The recoil ejection of Cl from the surface of initially bare Mo(110), then modified (added Cl: 1.2 per nm²) (kick along the outward normal to the Cl atom, which has 3 Cl-Mo bonds to the surface and is outermost, 0.84 nm² cell at 0 K) was studied in r²SCAN+rVV10 on r²SCAN geometries (remark: the same calculation in r2SCAN missed its lab check on differences between elements' cohesive energies), where its ΔE for removal of neutral Cl to infinity (all atoms frozen) equals 4.59 eV.
Within HSE06 on r²SCAN geometries, the recoil ejection of Cl from the surface of clean Ge(100)-p(2×2) (buckled dimers) + 1.6 HCl/nm² (outward normal impulse on an outermost chlorine atom bound to 1 surface germanium atom, 1.28 nm² simulation cell at 0 K) (remark: the same calculation in r2SCAN missed its lab check on differences between elements' cohesive energies) is found to have a ΔE for removal of neutral Cl to infinity (all atoms frozen) of 3.65 eV.